First-principles data

- monoclinic Ga2O3, Li_Ga-Al_Ga complex, charge -1, spin 1/2, on the Ga site with 4 O at a mean 1.84 Å and the Ga site with 6 O at a mean 2.00 Å, about C1 symmetry, nucleus: Ga with 6 O at 1.92 to 2.09 Å, 2.01 Å from the atom with the most spin: PBEsol on HSE06 geometries (remark: the isotropic part lacks core polarization) isotropic hyperfine parameter a(⁶⁹Ga) -67.5 MHz, anisotropic part (A∥ − a_iso)/2 of the ⁶⁹Ga hyperfine interaction -0.74 MHz
- hexagonal GaN, P_N-Fe_Ga complex, charge 0, spin 5/2, about C3v symmetry, nucleus: Ga with 4 N at 1.96 to 1.97 Å, 5.54 Å from the atom with the most spin: DD-PBE0 on HSE06 geometries (remark: the isotropic part lacks core polarization) isotropic hyperfine parameter a(⁶⁹Ga) -2.63 MHz, anisotropic part (A∥ − a_iso)/2 of the ⁶⁹Ga hyperfine interaction 0.14 MHz
- zinc-blende GaAs (F-43m), Ga_As-C_As complex, charge 0, spin 1/2, about Cs symmetry, nucleus: Ga with 3 Ga at 2.38 to 2.52 Å, part of the defect and with the most spin: r2SCAN on HSE06 geometries (remark: probably depends on the cell's size; the isotropic part lacks core polarization; in a test radical the isotropic part was over 25% off the all-electron value) isotropic hyperfine parameter a(⁶⁹Ga) -151 MHz, anisotropic part (A∥ − a_iso)/2 of the ⁶⁹Ga hyperfine interaction 80.1 MHz